Simulation summary

Formula, Symmetry, System, Functional, Remark, Result
rhombohedral ZnMn₂TiO₆, "R3, #146", -1.5% equibiaxial strain in (0001), DFT-r2SCAN, doubtful, hole mass (harmonic mean over directions) 2.340 m_e
thiogallate-type CdAl₂S₄, -, -, DFT (LDA), doubtful, hole mass (harmonic mean over directions) 1.922 m_e
orthorhombic NaSbO₃, "Cmcm, #63", uniaxial [010] strain of +2%, optB88-vdW, doubtful, hole mass (harmonic mean over directions) 1.680 m_e
tetragonal Y₃Ta₂N₅O₂, "I4/mmm, #139", at 5 GPa, DFT-r2SCAN, doubtful, hole mass (harmonic mean over directions) 0.250 m_e
orthorhombic N₃Cl, "Cmc2₁, #36", at 4 GPa, TASK, doubtful, hole mass (harmonic mean over directions) 5.475 m_e
hexagonal Ga₂Se₃, "P6₁, #169", -, DFT-r2SCAN, -, hole mass (harmonic mean over directions) 0.599 m_e
tetragonal Al₅As₄Sb, "I4̄, #82", uniaxial [001] strain of +2.25%, DFT-PBEsol, -, "hole mass (harmonic mean over directions) 0.220 m_e; energy relative to the unstrained cell 2.575 meV/atom; uniaxial stress, positive in tension 1.585 GPa"
rhombohedral RbZn₄P₃, "R3̄m, #166", -, DFT-r2SCAN, -, hole mass (harmonic mean over directions) 0.253 m_e